First-principles data

Within rSCAN, Hf₃Ti₃Al₂ (#25) (1/1 superlattice) (remark: doubtful: it includes the strain energy of another functional's geometry) is found to have a ΔH_f of -0.23 eV atom⁻¹.